Computed values

Calculations on C$_{4}$SiTi$_{2}$V (space group P3m1) with SCAN yield a DOS within ~0.2 eV of E$_{F}$ of 0.406 states/eV per atom.
With PBEsol, we obtain for N$_{5}$Ti$_{4}$W (space group I4/mmm) a DOS within ~0.2 eV of E$_{F}$ of 0.438 states/eV per atom.